DFT results

crystal & space group & case & lab value & functional & WF [eV] \\
\hline
monoclinic ordered NiGe$_{0.5}$Si$_{0.5}$ & P2$_{1}$, no. 4 & (100) facet, thickness t = 9.2 Å & - & r2SCAN & 4.7 \\
tetragonal Hf$_{2}$Au & I4/mmm, no. 139 & (001) facet, thickness t = 11.5 Å & - & PBEsol & 4.1 \\
monoclinic NiPt & C2/m, no. 12 & (100) facet, thickness t = 4.4 Å & - & PBEsol & 5.3 \\
tetragonal tantalum tetratelluride & P4/mcc, no. 124 & (110) facet, thickness t = 18.4 Å & - & PBEsol & 4.1 \\
NbRh & - & (110) film, about 8 Å thick, with Ir for the outermost Rh & - & rSCAN & 4.6 \\
tetragonal ordered In$_{0.5}$Ga$_{0.5}$Bi & P$\bar{4}$m2, no. 115 & (001) facet, thickness t = 14.3 Å & - & PBE+D3(BJ) & 4.3 \\
BiSbSeTe2 & - & neutral Sb vacancy in a sheet, 35-atom cell & - & PBE+D3(BJ) & 5.2 \\
trigonal Be$_{2}$GaTi$_{3}$ & P$\bar{3}$m1, no. 164 & (10$\bar{1}$0) facet, thickness t = 11.0 Å & - & PBE & 3.5 \\
ε-titanium(II) oxide & - & (10$\bar{1}$0) facet, thickness t = 7.1 Å & TiO (phase not stated): work function = 4.7 eV (photoemission spectroscopy) & PBE+rVV10L+U & 3.7 \\
hexagonal trivanadium tetrasulfide & P6$_{3}$/m, no. 176 & (0001) facet, thickness t = 4.8 Å & - & r2SCAN & 4.7 \\
trigonal CoAgAs$_{2}$ & P$\bar{3}$m1, no. 164 & (11$\bar{2}$0) facet, thickness t = 3.8 Å & - & PBE & 4.6 \\
orthorhombic dicobalt carbide & Pnnm, no. 58 & (001) facet, thickness t = 4.2 Å & - & RPBE & 4.3 \\